First-principles data

Formula  Space group  System  Theory  Remark  Result
amorphous InZnO_x (In/Zn = 2/1)  -  O atom (bonded to 2 In and 2 Zn at 1.93 to 2.42 Å), defect-free, quenched sample 6  LAK on r2SCAN geometries  such values missed their lab check; a learned potential made the glass  ¹⁷O NMR quadrupolar coupling parameter C_Q 5.30 MHz
Cr(C₂H₄)(CO)₄⁺ → Cr(CO)₄⁺ + C₂H₄ (gas phase)  -  -  ωB97M-V//ωB97X-D3(BJ)  not checked against measurements; far from the other functionals; the double hybrid and the other functionals disagree; a ground state's spin is unsure  ΔE_diss(0 K) 0.62 eV
h-boron nitride  P6₃/mmc  C-O pair (C_N–O_N), at the measured lattice, charge +1, spin 1/2, about Cs symmetry, nucleus: N with 3 B at 1.40 to 1.48 Å, 2.53 Å from the atom with the most spin  r2SCAN on HSE06 geometries  in a test radical the isotropic part was over 25% off the all-electron value  ¹⁴N isotropic hyperfine coupling constant 2.87 MHz; ¹⁴N anisotropic hyperfine constant b (A∥ = a + 2b) 2.69 MHz
amorphous GaZnO_x (Ga/Zn = 1/1)  -  Ga atom (neighbours O at 1.86, 1.88 and 1.89 Å; H at 1.56 Å; nearest metal Ga at 3.03 Å; 1.56 Å from the defect) at an O vacancy holding one H (charge -1; as H on metal; the missing O was bonded to 2 Ga and 1 Zn; nearest metals Ga at 1.7 Å, Ga at 2.0 Å, Zn at 2.2 Å, Ga at 3.6 Å and Ga at 3.6 Å)  r²SCAN  such values missed their lab check; a learned potential made the glass; metals trap two of the electrons  ⁷¹Ga quadrupolar coupling constant C_Q -16.7 MHz; asymmetry parameter η of the electric field gradient tensor 0.67
amorphous-phase Ga₂O₃  -  O atom (bonded to 3 Ga; 3.03 Å from the defect) at an O vacancy holding two H (charge +2; as one H on metal and a hydroxyl; the missing O was bonded to 3 Ga; nearest metals Ga at 1.8 Å, Ga at 1.8 Å, Ga at 2.3 Å, Ga at 2.9 Å and Ga at 3.3 Å)  HSE06 on r2SCAN geometries  such values missed their lab check; a learned potential made the glass  ¹⁷O NMR quadrupolar coupling parameter C_Q 5.64 MHz
extra Ni atom in OSG (SiCOH) in which one quarter of the bridges are CH₂  -  charge +1, Fermi level at mid-gap, mean over cells' lowest sites  HSE06 on r2SCAN geometries  not checked against measurements; the glass is a bond-switching model  incorporation energy relative to an isolated Ni atom -1.51 eV
amorphous InZnO_x (In/Zn = 1/2)  -  Zn atom (bonded to 4 O at 1.92 to 1.97 Å), defect-free, quenched sample 5  LAK on r2SCAN geometries  such values missed their lab check; a learned potential made the glass  ⁶⁷Zn quadrupole coupling constant (C_Q) -13.9 MHz
reaction Ru(C6H6)(chd)* → Ru(chd)* + C6H6* on Al-terminated RuAl(100) precovered with 1.9 CH3CH(CH2)CH3 per nm²  -  1.61 nm² cell, chd: 1,3-cyclohexadiene  r2SCAN+rVV10//rev-vdW-DF2  the same calculation in rev-vdW-DF2 missed its lab check on clean surfaces' barriers; only an estimate, as no saddle converged  E_TS − E_IS, with the adsorbed reactant as initial state 1.41 eV; TS energy vs. gas-phase reactant 0.74 eV
Si-on-C substitution near the SiO₂/4H-SiC interface in polar-face model 3  -  3.8 Å into the 4H-SiC from interface 1, the Si face, (0001), of 4H-SiC against SiO2, at a site bonded to 4 Si  HSE  one site in one model  net spin magnetic moment in charge state +1 1 Bohr magnetons; length of the shortest bond formed by the Si atom, with Si, in the +1 charge state 2.170 Å; intrinsic atomic orbital (IAO) partial charge of Si in charge state +1 -0.09 e; largest Hirshfeld-projected spin on any one atom, an Si atom, charge state +1 0.24 Bohr magnetons
monoclinic zirconia  -  Ru-for-Zr substitution (Ru_Zr), charge +1, spin 3/2, about C1 symmetry, nucleus: Zr with 7 O at 2.04 to 2.25 Å, 3.2 Å from the atom with the most spin  HSE  hardly checked against measurements for such a metal; the isotropic part lacks core polarization  b(⁹¹Zr) (axial hf coupling, A∥ = a + 2b) -0.98 MHz
ferroelectric Pca2_1 Hf₀.₅Zr₀.₅O₂(001) film sandwiched between Ti-terminated TiN(111) electrodes under short-circuit conditions  -  8 cation planes thick, ordered alloy, rock-salt TiN strained to fit the film, abrupt single-domain model, polarization counted from cubic fluorite, with Al in place of the metal of the electrode's first plane at its top interface, at the top electrode  PBEsol with a finer k-mesh on r2SCAN+rVV10 geometries  the same calculation in r2SCAN+rVV10 missed its lab check; electrons in the film probably pin an interface's barrier; includes any change in the interface's bonding  change in electron barrier height on polarisation reversal (pointing away from the electrode minus towards it) 0.43 eV
theta-alumina  -  Hf-H pair (Hf_Al–Hᵢ), in its lowest form at each charge  DD-r2SCAN  the pair may not be bound; not checked against measurements  lowest principal elastic dipole moment at charge +2 and E_F = E_v (positive sign: defect expands the lattice) 15.0 eV; intermediate principal value of the elastic dipole tensor (positive = expansive) for charge state +2, Fermi level at the VBM 22.1 eV; largest eigenvalue of the defect force-dipole tensor at charge +2, with the Fermi level at the valence band edge (positive when the defect expands the lattice) 22.7 eV
amorphous Ga-Zn oxide (Ga:Zn = 2:1)  -  Zn atom (bonded to 4 O; 3.34 Å from the defect) at an O vacancy (charge 0; the missing O was bonded to 2 Ga and 1 Zn; nearest metals Ga at 1.4 Å, Zn at 1.7 Å, Ga at 1.8 Å, Zn at 3.3 Å and Ga at 3.5 Å)  r²SCAN  such values missed their lab check; a learned potential made the glass  ⁶⁷Zn quadrupole coupling constant (C_Q) 24.1 MHz; asymmetry parameter η of the electric field gradient tensor 0.15
gas-phase dissociation P(SMe)3 → P(SMe)2 + SMe  -  -  CCSD(T)//ωB97X-D3(BJ)  not checked against measurements  energy required to break the bond at T = 0 K 2.62 eV
atomic Si on the stepped Rh(211) surface  -  1.4 Si atoms/nm², most stable site  BEEF-vdW on rescaled rev-vdW-DF2 geometries  the same calculation in rev-vdW-DF2 missed its lab check on pure metals  Si adsorption energy relative to bulk Si, negative when exothermic -2.01 eV
Al3Zr  Pm-3m  interstitial C next to a vacancy of Zr  r2SCAN + defect scattering theory  not checked against measurements  dilute-limit defect resistivity per at.% 19.0 μΩ cm per at.%